Computed values

DFT (PBEsol) run on Zr2VCu3 in P4/mmm finished: volume = 15 Å³ per atom